Calculations on Al2 Pt2 Y1 (space group I4/mmm) (wavelength: 633, thickness: 10) with PBEsol, for the best-conducting or the mean polarisation (remark: above a zero of ε1 at 2.85 eV that is too damped to count) yield an energy of the lowest plasmon for the best-conducting or the mean polarisation of 15.62 eV. With r²SCAN, for the best-conducting or the mean polarisation, we obtain for CaPd2Sn (space group Fm-3m) an energy of the lowest plasmon for the best-conducting or the mean polarisation of 12.36 eV. With r²SCAN, for the best-conducting or the mean polarisation, we obtain for FeSi-type PtGa an energy of the lowest plasmon for the best-conducting or the mean polarisation of 18.16 eV. Calculations on YTaB4 (space group Cmmm) with r²SCAN, for the best-conducting or the mean polarisation yield an energy of the lowest plasmon for the best-conducting or the mean polarisation of 20.88 eV. With r²SCAN, for the best-conducting or the mean polarisation, we obtain for Al4 Ca1 (space group I4/mmm) (remark: above a zero of ε1 at 1.46 eV that is too damped to count) an energy of the lowest plasmon for the best-conducting or the mean polarisation of 13.48 eV. Calculations on Ga3 Mg5 (space group I4/mcm) with r²SCAN, for the best-conducting or the mean polarisation yield an energy of the lowest plasmon for the best-conducting or the mean polarisation of 12.84 eV. Calculations on In2 K1 Na4 (space group Pmmn) with r²SCAN+rVV10, for the best-conducting or the mean polarisation yield an energy of the lowest plasmon for the best-conducting or the mean polarisation of 8.33 eV. Calculations on Nb1 O4 Sr2 (space group I4/mmm) with r²SCAN+rVV10, for the best-conducting or the mean polarisation yield an energy of the lowest plasmon for the best-conducting or the mean polarisation of 1.73 eV.